## La2YAl3O9 [Cmmm, No. 65], (001)-plane biaxial strain: +1.2%
SevenNet-0 (machine-learned potential) results
E_strained − E_unstrained: 3.292 meV atom⁻¹
half-trace of the in-plane stress tensor (compression negative): 3.993 GPa

## EuSrS2 [P4/mmm, No. 123]
PBE results
D_calc: 4.749 g/cm^3
mean nearest-neighbour (NN) spacing: 2.981 Å
a-axis lattice constant: 4.216 Å
c lattice constant: 5.974 Å
⟨d⟩ from the S site to its 6 NNs: 2.983 Å

## Co2Ni3Si10 [I4/mmm]
r2SCAN results
D(E) averaged from about 0.4 eV below to about 0.4 eV above E_F: 0.152 states/eV per atom

## Ca2AsCl [P3m1], +1.5% biaxial strain in the (0001) plane
GW (G0W0@PBE) results
calculated band-gap energy: 2.6 eV

## InSb3Se3Te3 [Cm], on the lattice of BiSb3Se3Te3
PBE+D3(BJ) results
mean nearest-neighbour (NN) spacing: 2.917 Å
⟨d⟩ from the In site to its 6 NNs: 2.998 Å

## GeSiCSn [P3m1, No. 156], (0001)-plane biaxial strain: -1%
MACE-MPA-0 (machine-learned potential) results
V/N: 18 Å^3/atom

## WMo2Si6 [C222], +0.8% uniaxial strain along [010]
TPSS results
E_strained − E_unstrained: 1.031 meV atom⁻¹
uniaxial stress (+ tensile, − compressive): 3.137 GPa

## H2CdSnO4 [Pm]
MACE-MPA-0 (machine-learned potential) results
remark: without LO-TO splitting
ω_max(Γ): 2466 cm^-1